First-principles data

1. MgBeZn2Te4 in Pm: PBEsol theoretical density 5.064 g/cm3, average nearest-neighbor distance ⟨dNN⟩ 2.557 Å, a 6.101 Å, unit-cell edge length b 4.247 Å, c 8.535 Å, conventional unit cell angle β 90.03 deg
2. TiCo2P2 in P-3m1: HSE06 DOS within ~0.2 eV of EF 0.344 states/eV per atom
3. MnFe4 in I4/mmm, (001) surface, 21.0 Å film: PBEsol DOS within ~0.2 eV of EF 1.222 states/eV per atom, electron spin polarization in an energy window around EF 24.19 %, largest single-site spin moment (m_max) 2.865 μB
4. Hf5Ir3 in P63/mcm, Sc substituting for Hf (8-fold site), 1 in 20: HSE06 DOS within ~0.4 eV of EF 0.683 states/eV per atom
5. AgYSrSe3 in #12, point defect Ar(i)^{0}, 36-atom cell, from the pure elements: HSE06 formation energy 2.33 eV
6. Si2CGe in #42, (100) facet, 3.5 Å film: PBEsol γ_surf 1.19 J m-2
7. Rh5NbZr6 in #12: HSE06 DOS within ~0.4 eV of EF 0.571 states/eV per atom
8. Sn2GaMg9 in #123, point defect Zn(Sn), 1 in 8: HSE06 DOS within ~0.4 eV of EF 0.328 states/eV per atom
9. NiPt2Cs2Se4 in #69, (110) facet, 11.3 Å film: r2SCAN+rVV10 work function Φ 3.97 eV
10. PdPt3Ca2Si4 in #21: optB88-vdW DOS within ~0.4 eV of EF 0.422 states/eV per atom
11. RuO2 in #205, point defect Ag(Ru), 1 in 8: r2SCAN a 4.882 Å, average bond length at the dopant site (6 nearest neighbors) 2.186 Å, change in average atomic volume 2.679 %
12. CoLiNa2H6 in #164, (11-20) facet, 10.0 Å film: r2SCAN γ_surf 0.45 J m-2
13. β-WB, point defect Re(W), 1 in 14: PET-OMAD-S (machine-learned potential) substitutional energy 0.57 eV
14. Na2HOBr in #11, point defect v(Na)^{0} (4-fold site), 30-atom cell: r2SCAN average outward relaxation of the first-neighbor shell around the defect -0.171 Å, maximum atomic displacement in the host lattice 0.590 Å
15. Pt2Nb in #71, point defect Ag(Nb), 1 in 9: r2SCAN DOS within ~0.4 eV of EF 0.579 states/eV per atom
16. In6N5As in #8, point defect v(In)^{0} (site 3 of 4), 36-atom cell, from the pure elements: LDA (remark: doubtful: it includes the strain energy of another functional's geometry) formation energy 2.48 eV